Computed values

Within LDA, the point defect N_{O} (site 2 of 2) in Sc2VAlO6 in #146 (16.7% N doping) is found to have a total spin moment ms of the cell of 1 μ_B and a largest atomic spin magnetic moment of 0.897 μ_B. ScNbCo2Sb2(110) surface in #31 (11.3 Å thick film) was studied in r2SCAN, where its theoretical Eg^dir equals 0.181 eV. BaCu2Al3 in Cmcm was studied in HSEsol, where its mean density of states in a window of roughly ±0.4 eV centred on EF equals 0.222 states/eV per atom. ordered Sn0.5Ge0.5Si2N4 in #6 was studied in TPSS, where its hole effective mass (harmonic mean over directions) equals 1.197 m0. A (001)-oriented slab of Y3Ag8 (slab thickness ca. 11 Å, Miller indices {210} referred to the underlying cubic lattice) was studied in PBEsol, where its mean density of states in a window of roughly ±0.2 eV centred on EF equals 0.527 states/eV per atom. GdTiO3(100) surface in #62 (5.6 Å thick film) was studied in PBEsol, where its work function φ equals 2.97 eV. Mg2HgZn2Te5 in Imm2 was studied in PBEsol, where its theoretical energy band gap equals 0.92 eV. The neutral point defect Ti_{Zr} in ordered Zr0.5Ti0.5Se2 in #12 (36-atom simulation cell) was studied in HSE06+D3(BJ), where its mean density of states in a window of roughly ±0.4 eV centred on EF equals 0.058 states/eV per atom. Within HSEsol, the neutral point defect V_{Ag} (site 2 of 2) in MgAg6Bi in #187 (24-atom simulation cell) is found to have a mean density of states in a window of roughly ±0.4 eV centred on EF of 0.292 states/eV per atom. MoPt2SiGe2(010) surface in #26 (9.3 Å thick film) was studied in PBEsol, where its mean density of states in a window of roughly ±0.2 eV centred on EF equals 0.528 states/eV per atom. Rb2TeBr3ClI2 in #8 was studied in PBEsol, where its hole effective mass (harmonic mean over directions) equals 1.051 m0, its G_Hill equals 4.59 GPa, its aggregate Young's modulus Y (VRH) equals 12.04 GPa, its maximum phonon frequency at Γ (simulation cell) equals 235.3 cm⁻¹, its mixing enthalpy with respect to I4/m Rb2TeBr4I2 and I4/m Rb2TeCl4I2 equals 1.294 meV per atom and its Voigt-Reuss-Hill Poisson ratio ν_VRH equals 0.310. Mg3Pd(11-20) surface in #194 (9.2 Å thick film) was studied in LDA, where its work function φ equals 3.99 eV. Within PBEsol+U, the point defect Sn_{I} (site 2 of 2) in a sheet of LiInI4O12 (1 in every 8 substituted) (remark: doubtful) is found to have an electron affinity χ of 6.22 eV. ScMoB2(010) surface in #38 (6.5 Å thick film) was studied in rev-vdW-DF2, where its work function φ equals 3.81 eV. Within r2SCAN, Ca substituting for Y (site 2 of 2) in Y3ScPt12 in P4/mmm (1 in 6) is found to have a substitutional energy of 1.76 eV. Within HSE06, delta-AuSn is found to have a mean density of states in a window of roughly ±0.4 eV centred on EF of 0.299 states/eV per atom. Within N12-SX, SrLaAsS in #160 is found to have a theoretical energy band gap of 1.31 eV. Within HSE03, LaIrZn(001) surface in #62 (12.3 Å thick film) is found to have a work function φ of 2.45 eV. Sn substituting for P (site 1 of 4) in Ga2PAs in Pm (1 in 8) was studied in rev-vdW-DF2 (remark: doubtful), where its total spin moment ms of the cell equals 0.012 μ_B and its largest atomic spin magnetic moment equals 0.003 μ_B. Within PBEsol, a neutral H interstitial in ZrNbN2 in P63mc (32-atom cell, from the pure elements) (remark: doubtful) is found to have a defect formation enthalpy ΔHf of 1.06 eV. Within OFR2, ScZrRuIr in #216 is found to have a mean density of states in a window of roughly ±0.2 eV centred on EF of 0.266 states/eV per atom. Within HSE06, Au3Ag3In2 in #156 (remark: doubtful: it includes the strain energy of another functional's geometry) is found to have a formation energy from the elements of 0.04 eV atom⁻¹. SiBiTe3 in P-31m was studied in PBEsol+D3, where its volume equals 31.2 Å³ per atom. Within r2SCAN, vanadium at the titanium position (site 1 of 4) in ordered TiPtGe0.75Si0.25 in #160 (1 in every 12 substituted) is found to have a lattice parameter a of 4.186 angstrom, a c-axis lattice parameter of 41.07 angstrom, an average distance from the dopant site to its 4 nearest neighbors of 2.553 angstrom and a volume change per atom of -0.167 %.